Computed values

* ZnO, substitutional N on the O site (N_{O}), defect conc. 1E20/cm3, q = +1, 2 unpaired e⁻, excl. free-carrier scattering: HSE06 (partly with r2SCAN force constants) + T-matrix and Boltzmann transport (remark: the same calculation in r2SCAN missed its lab check on dopants that give free carriers; the defect's scattering is probably a little low; leaves out scattering by the defect's spin or reorientation; from a small supercell, whose images affect the defect strongly) mean phonon-defect scattering rate at 1.5 THz (force-constant perturbation only) 80 ns⁻¹, mean phonon-defect scattering rate at 2 THz (force-constant perturbation only) 81 ns⁻¹, mean phonon-defect scattering rate at 3 THz (force-constant perturbation only) 77 ns⁻¹, mean phonon-defect scattering rate at 4 THz (force-constant perturbation only) 53 ns⁻¹
* bixbyite In2O3, substitutional Pt on the In site (Pt_{In}), S6 In site, +2 charge, spin-polarized with 1 unpaired electron(s), phonon–carrier scattering neglected, defect density 1e20 cm⁻³: HSE06 (partly with r2SCAN force constants) + T-matrix and Boltzmann transport (remark: the same calculation in r2SCAN missed its lab check on dopants that give free carriers; the defect's scattering is probably a little low; leaves out scattering by the defect's spin or reorientation) mean phonon-defect scattering rate at 0.5 THz (force-constant perturbation only) 0.025 ns⁻¹, mean phonon-defect scattering rate at 1 THz (force-constant perturbation only) 0.36 ns⁻¹, mean phonon-defect scattering rate at 1.5 THz (force-constant perturbation only) 1.8 ns⁻¹, mean phonon-defect scattering rate at 2 THz (force-constant perturbation only) 6.1 ns⁻¹, mean phonon-defect scattering rate at 3 THz (force-constant perturbation only) 37 ns⁻¹, mean phonon-defect scattering rate at 4 THz (force-constant perturbation only) 63 ns⁻¹
* AlSb, O at an interstitial site (O_{i}), neutral point defects, number density 1·10²⁰ cm⁻³: PBEsol (partly with r2SCAN force constants) + T-matrix and Boltzmann transport (remark: the same calculation in r2SCAN missed its lab check; from a small supercell, whose images affect the defect strongly; rough, as an atom is too loosely held to be harmonic) mean phonon-defect scattering rate at 0.5 THz (force-constant perturbation only) 0.029 ns⁻¹, mean phonon-defect scattering rate at 1 THz (force-constant perturbation only) 11 ns⁻¹, mean phonon-defect scattering rate at 1.5 THz (force-constant perturbation only) 45 ns⁻¹, mean phonon-defect scattering rate at 2 THz (force-constant perturbation only) 36 ns⁻¹, mean phonon-defect scattering rate at 3 THz (force-constant perturbation only) 19 ns⁻¹
* ZnInGaO4 (space group R3m), substitutional Ag on the In site (Ag_{In}), ordered supercell, q = 0, 2 unpaired spins, defect density 1e20 cm⁻³: HSE06 (partly with r2SCAN force constants) + T-matrix and Boltzmann transport (remark: the same calculation in r2SCAN missed its lab check; leaves out scattering by the defect's spin or reorientation; the change in the bonds probably reaches beyond the atoms calculated; the real, disordered material conducts heat much less well) mean phonon-defect scattering rate at 0.5 THz (force-constant perturbation only) 0.0099 ns⁻¹, mean phonon-defect scattering rate at 1 THz (force-constant perturbation only) 0.15 ns⁻¹, mean phonon-defect scattering rate at 1.5 THz (force-constant perturbation only) 0.98 ns⁻¹, mean phonon-defect scattering rate at 2 THz (force-constant perturbation only) 2.3 ns⁻¹, mean phonon-defect scattering rate at 3 THz (force-constant perturbation only) 56 ns⁻¹, mean phonon-defect scattering rate at 4 THz (force-constant perturbation only) 9.9 ns⁻¹
* monoclinic Ga2O3, substitutional vanadium on the Ga site, octahedrally coordinated Ga site, q = +2, defect density 1e20 cm⁻³, without phonon-carrier scattering: PBEsol (partly with r2SCAN force constants) + T-matrix and Boltzmann transport (remark: the same calculation in r2SCAN missed its lab check on dopants that give free carriers; the defect's scattering is probably a little low; the change in the bonds probably reaches beyond the atoms calculated; the longest shear waves are probably too slow) mean phonon-defect scattering rate at 1 THz (force-constant perturbation only) 1.1 ns⁻¹
* InAs, Zn at an interstitial site (Zn_{i}), q = +2, defect density 1×10²⁰ cm⁻³, without phonon-carrier scattering: PBEsol (partly with r2SCAN force constants) + T-matrix and Boltzmann transport (remark: the same calculation in r2SCAN missed its lab check on dopants that give free carriers; the defect's scattering is probably a little low; the host's gap nearly or wholly closes in this functional) mean phonon-defect scattering rate at 0.5 THz (force-constant perturbation only) 0.035 ns⁻¹, mean phonon-defect scattering rate at 1 THz (force-constant perturbation only) 6.6 ns⁻¹, mean phonon-defect scattering rate at 1.5 THz (force-constant perturbation only) 61 ns⁻¹, mean phonon-defect scattering rate at 2 THz (force-constant perturbation only) 44 ns⁻¹
* Ge, substitutional I atom (I_{Ge}), q = +1, defect density 1×10²⁰ cm⁻³, without phonon-carrier scattering: r2SCAN + T-matrix and Boltzmann transport (remark: this method missed its lab check on dopants that give free carriers; rough, as its electronic state depends on the k-points; sensitive to a small gap between the defect's levels) mean phonon-defect scattering rate at 0.5 THz (force-constant perturbation only) 0.21 ns⁻¹, mean phonon-defect scattering rate at 1 THz (force-constant perturbation only) 4.3 ns⁻¹, mean phonon-defect scattering rate at 1.5 THz (force-constant perturbation only) 84 ns⁻¹, mean phonon-defect scattering rate at 2 THz (force-constant perturbation only) 140 ns⁻¹, mean phonon-defect scattering rate at 3 THz (force-constant perturbation only) 79 ns⁻¹, mean phonon-defect scattering rate at 4 THz (force-constant perturbation only) 92 ns⁻¹
* monoclinic HfO2, Cu at an interstitial site (Cu_{i}), q = +1, defect density 1×10²⁰ cm⁻³, without phonon-carrier scattering: PBEsol (partly with r2SCAN force constants) + T-matrix and Boltzmann transport (remark: the same calculation in r2SCAN missed its lab check on dopants that give free carriers; the defect's scattering is probably a little low; the host's anharmonic force constants fit less well than usual) mean phonon-defect scattering rate at 1.5 THz (force-constant perturbation only) 1.3 ns⁻¹, mean phonon-defect scattering rate at 2 THz (force-constant perturbation only) 6.5 ns⁻¹, mean phonon-defect scattering rate at 3 THz (force-constant perturbation only) 37 ns⁻¹, mean phonon-defect scattering rate at 4 THz (force-constant perturbation only) 36 ns⁻¹, mean phonon-defect scattering rate at 6 THz (force-constant perturbation only) 66 ns⁻¹, mean phonon-defect scattering rate at 8 THz (force-constant perturbation only) 63 ns⁻¹
* zinc-blende SiC, substitutional Au on the C site (Au_{C}), q = +1, defect density 1×10²⁰ cm⁻³, without phonon-carrier scattering: r2SCAN + T-matrix and Boltzmann transport (remark: this method missed its lab check on dopants that give free carriers; the defect's scattering is probably a little low; rough, as its electronic state depends on the k-points) mean phonon-defect scattering rate at 2 THz (force-constant perturbation only) 0.20 ns⁻¹, mean phonon-defect scattering rate at 3 THz (force-constant perturbation only) 1.3 ns⁻¹, mean phonon-defect scattering rate at 4 THz (force-constant perturbation only) 6.0 ns⁻¹, mean phonon-defect scattering rate at 6 THz (force-constant perturbation only) 130 ns⁻¹, mean phonon-defect scattering rate at 8 THz (force-constant perturbation only) 170 ns⁻¹, mean phonon-defect scattering rate at 12 THz (force-constant perturbation only) 130 ns⁻¹
* MgO, substitutional Re on the Mg site (Re_{Mg}), q = -1, defect density 1×10²⁰ cm⁻³, without phonon-carrier scattering: PBEsol (partly with r2SCAN force constants) + T-matrix and Boltzmann transport (remark: the same calculation in r2SCAN missed its lab check on dopants that give free carriers; the defect's scattering is probably a little low) mean phonon-defect scattering rate at 2 THz (force-constant perturbation only) 1.1 ns⁻¹, mean phonon-defect scattering rate at 3 THz (force-constant perturbation only) 6.7 ns⁻¹, mean phonon-defect scattering rate at 4 THz (force-constant perturbation only) 29 ns⁻¹, mean phonon-defect scattering rate at 6 THz (force-constant perturbation only) 150 ns⁻¹, mean phonon-defect scattering rate at 8 THz (force-constant perturbation only) 120 ns⁻¹, mean phonon-defect scattering rate at 12 THz (force-constant perturbation only) 150 ns⁻¹
* zinc-blende GaSb (space group F-43m), Co on Ga's site, charge -1, 3 unpaired electrons, no free-carrier scattering, 1e20 defects/cm³: r2SCAN + T-matrix and Boltzmann transport (remark: this method missed its lab check on dopants that give free carriers; the defect's scattering is probably a little low; leaves out scattering by the defect's spin or reorientation) mean phonon-defect scattering rate at 0.5 THz (force-constant perturbation only) 0.036 ns⁻¹, mean phonon-defect scattering rate at 1 THz (force-constant perturbation only) 0.75 ns⁻¹, mean phonon-defect scattering rate at 1.5 THz (force-constant perturbation only) 7.9 ns⁻¹, mean phonon-defect scattering rate at 2 THz (force-constant perturbation only) 14 ns⁻¹, mean phonon-defect scattering rate at 3 THz (force-constant perturbation only) 3.1 ns⁻¹
* monoclinic ZrO2 (space group P2_1/c), substitutional As on the O site (As_{O}), 3-fold O site, q = +5, relaxed to an off-site As_i–V_O-like geometry, no phonon–carrier scattering, defect density 1e20 cm⁻³: HSE06 (partly with r2SCAN force constants) + T-matrix and Boltzmann transport (remark: the same calculation in r2SCAN missed its lab check on dopants that give free carriers; the defect's scattering is probably a little low; the host's anharmonic force constants fit less well than usual) mean phonon-defect scattering rate at 1.5 THz (force-constant perturbation only) 14 ns⁻¹, mean phonon-defect scattering rate at 2 THz (force-constant perturbation only) 78 ns⁻¹, mean phonon-defect scattering rate at 3 THz (force-constant perturbation only) 190 ns⁻¹, mean phonon-defect scattering rate at 4 THz (force-constant perturbation only) 240 ns⁻¹, mean phonon-defect scattering rate at 6 THz (force-constant perturbation only) 290 ns⁻¹, mean phonon-defect scattering rate at 8 THz (force-constant perturbation only) 290 ns⁻¹
* GaAs, Ti at an interstitial site (Ti_{i}), defect conc. 1E20/cm3, q = +1, 3 unpaired e⁻, excl. free-carrier scattering: PBEsol (partly with r2SCAN force constants) + T-matrix and Boltzmann transport (remark: the same calculation in r2SCAN missed its lab check on dopants that give free carriers; the defect's scattering is probably a little low; leaves out scattering by the defect's spin or reorientation) mean phonon-defect scattering rate at 0.5 THz (force-constant perturbation only) 0.018 ns⁻¹, mean phonon-defect scattering rate at 1 THz (force-constant perturbation only) 0.38 ns⁻¹, mean phonon-defect scattering rate at 1.5 THz (force-constant perturbation only) 6.9 ns⁻¹, mean phonon-defect scattering rate at 2 THz (force-constant perturbation only) 62 ns⁻¹, mean phonon-defect scattering rate at 3 THz (force-constant perturbation only) 73 ns⁻¹, mean phonon-defect scattering rate at 4 THz (force-constant perturbation only) 57 ns⁻¹
* InP, substitutional K on the In site (K_{In}), 1×10²⁰ cm⁻³ defects in the -2 charge state, K displaced from the lattice site on relaxation, without phonon–carrier scattering: HSE06 (partly with r2SCAN force constants) + T-matrix and Boltzmann transport (remark: the same calculation in r2SCAN missed its lab check on dopants that give free carriers; the defect's scattering is probably a little low) mean phonon-defect scattering rate at 0.5 THz (force-constant perturbation only) 0.24 ns⁻¹, mean phonon-defect scattering rate at 1 THz (force-constant perturbation only) 22 ns⁻¹, mean phonon-defect scattering rate at 1.5 THz (force-constant perturbation only) 99 ns⁻¹, mean phonon-defect scattering rate at 2 THz (force-constant perturbation only) 78 ns⁻¹, mean phonon-defect scattering rate at 3 THz (force-constant perturbation only) 58 ns⁻¹
* c-BN, Al at an interstitial site (Al_{i}), q = +1, defect density 1×10²⁰ cm⁻³, without phonon-carrier scattering: HSE06 (partly with r2SCAN force constants) + T-matrix and Boltzmann transport (remark: the same calculation in r2SCAN missed its lab check on dopants that give free carriers; the defect's scattering is probably a little low; from a small supercell, whose images affect the defect strongly) mean phonon-defect scattering rate at 3 THz (force-constant perturbation only) 3.9 ns⁻¹, mean phonon-defect scattering rate at 4 THz (force-constant perturbation only) 20 ns⁻¹, mean phonon-defect scattering rate at 6 THz (force-constant perturbation only) 480 ns⁻¹, mean phonon-defect scattering rate at 8 THz (force-constant perturbation only) 290 ns⁻¹, mean phonon-defect scattering rate at 12 THz (force-constant perturbation only) 170 ns⁻¹, mean phonon-defect scattering rate at 16 THz (force-constant perturbation only) 220 ns⁻¹
* GaN, Ta at an interstitial site (Ta_{i}), q = +3, defect density 1×10²⁰ cm⁻³, without phonon-carrier scattering: PBEsol (partly with r2SCAN force constants) + T-matrix and Boltzmann transport (remark: the same calculation in r2SCAN missed its lab check on dopants that give free carriers; the defect's scattering is probably a little low; rough, as a distortion around the defect is nearly unstable) mean phonon-defect scattering rate at 1 THz (force-constant perturbation only) 5.1 ns⁻¹, mean phonon-defect scattering rate at 1.5 THz (force-constant perturbation only) 130 ns⁻¹, mean phonon-defect scattering rate at 2 THz (force-constant perturbation only) 130 ns⁻¹, mean phonon-defect scattering rate at 3 THz (force-constant perturbation only) 130 ns⁻¹, mean phonon-defect scattering rate at 4 THz (force-constant perturbation only) 140 ns⁻¹, mean phonon-defect scattering rate at 6 THz (force-constant perturbation only) 160 ns⁻¹
* rutile SnO2 (space group P42/mnm), Cu on Sn's site, charge -1, 2 unpaired electrons, no free-carrier scattering, 1e20 defects/cm³: HSE06 (partly with r2SCAN force constants) + T-matrix and Boltzmann transport (remark: the same calculation in r2SCAN missed its lab check on dopants that give free carriers; the defect's scattering is probably a little low; leaves out scattering by the defect's spin or reorientation) mean phonon-defect scattering rate at 1.5 THz (force-constant perturbation only) 0.29 ns⁻¹, mean phonon-defect scattering rate at 2 THz (force-constant perturbation only) 0.98 ns⁻¹, mean phonon-defect scattering rate at 3 THz (force-constant perturbation only) 10 ns⁻¹, mean phonon-defect scattering rate at 4 THz (force-constant perturbation only) 42 ns⁻¹, mean phonon-defect scattering rate at 6 THz (force-constant perturbation only) 38 ns⁻¹, mean phonon-defect scattering rate at 8 THz (force-constant perturbation only) 58 ns⁻¹
* cubic BAs, Ti at an interstitial site (Ti_{i}), defect conc. 1E20/cm3, q = +1, 3 unpaired e⁻, excl. free-carrier scattering: HSE06 (partly with r2SCAN force constants) + T-matrix and Boltzmann transport (remark: the same calculation in r2SCAN missed its lab check on dopants that give free carriers; leaves out scattering by the defect's spin or reorientation) mean phonon-defect scattering rate at 1.5 THz (force-constant perturbation only) 0.21 ns⁻¹, mean phonon-defect scattering rate at 2 THz (force-constant perturbation only) 0.72 ns⁻¹, mean phonon-defect scattering rate at 3 THz (force-constant perturbation only) 4.8 ns⁻¹, mean phonon-defect scattering rate at 4 THz (force-constant perturbation only) 34 ns⁻¹, mean phonon-defect scattering rate at 6 THz (force-constant perturbation only) 120 ns⁻¹, mean phonon-defect scattering rate at 8 THz (force-constant perturbation only) 110 ns⁻¹
* Si, substitutional Te atom (Te_{Si}), neutral point defects, number density 1·10²⁰ cm⁻³: r2SCAN + T-matrix and Boltzmann transport (remark: this method missed its lab check; rough, as its electronic state depends on the k-points; sensitive to a small gap between the defect's levels) mean phonon-defect scattering rate at 1 THz (force-constant perturbation only) 0.33 ns⁻¹, mean phonon-defect scattering rate at 1.5 THz (force-constant perturbation only) 2.0 ns⁻¹, mean phonon-defect scattering rate at 2 THz (force-constant perturbation only) 8.5 ns⁻¹, mean phonon-defect scattering rate at 3 THz (force-constant perturbation only) 190 ns⁻¹, mean phonon-defect scattering rate at 4 THz (force-constant perturbation only) 130 ns⁻¹, mean phonon-defect scattering rate at 6 THz (force-constant perturbation only) 94 ns⁻¹